Simulation summary

At the r2SCAN+rVV10 level, Cu2KLaS6Sb2 [Pmn21] shows a bulk elastic modulus of 37 GPa.